Computed values

H-transfer step from adsorbed SiH3 to the Mo(111) surface, SiH3* → SiH2* + H* | harmonic transition-state theory on r2SCAN+rVV10//rev-vdW-DF2 (remark: the same calculation in rev-vdW-DF2 missed its lab check on barriers) | log₁₀ of the forward rate constant kf (s⁻¹) at 200 °C 10.9 | log₁₀ of the forward rate constant kf (s⁻¹) at 300 °C 11.3 | log₁₀ of the forward rate constant kf (s⁻¹) at 400 °C 11.6 | log10(k_rev/s⁻¹) at 300 °C, per site at unit coverages 8.3
reaction dmpd* → CH3C(CH2)CC(CH2)CH3* + H* on Ru(10-11), dmpd: 2,4-dimethylpentadienyl | harmonic transition-state theory on RPBE//rev-vdW-DF2 | log₁₀ of the forward rate constant kf (s⁻¹) at 200 °C 10.8 | log₁₀ of the forward rate constant kf (s⁻¹) at 300 °C 11.2 | log₁₀ of the forward rate constant kf (s⁻¹) at 400 °C 11.6 | log10(k_rev/s⁻¹) at 300 °C, per site at unit coverages 6.1